At the HSE06 ΔSCF level, an Al atom (bonded to 4 O at 1.80 to 2.18 Å and 1 S at 2.33 Å; bonded to the added S; 1.5 Å into the amorphous Al2O3 from the interface) at an O vacancy with added S (charge 0; 0.4 Å into the amorphous Al2O3 from the interface) in a stack of amorphous Al2O3 on an amorphous In3GaZn2O8 substrate (remark: atoms' shifts narrowly missed their lab check; one small model of the interface; includes a wider rearrangement of the stack; the frozen core made Al's shifts 12% off in test molecules) shows an Al 2p XPS peak shift toward higher binding energy from the average position inside the amorphous Al2O3 before the defect is introduced of 0.43 eV. According to r2SCAN ΔSCF, C on N's site next to Ti on Al's site in wurtzite AlN (P63mc) (charge 0, atom: Al with 3 N at 1.90 to 1.91 Å and 1 C at 1.94 Å, 1.9 Å from the defect) (remark: such values missed their lab check, which had only other elements) has an Al 2p binding energy shift with respect to the pristine bulk of -0.50 eV, an initial-state Al 2p binding-energy shift with respect to the pristine crystal of -0.32 eV and a final-state relaxation contribution to the Al 2p BE shift from the perfect-lattice value of -0.18 eV.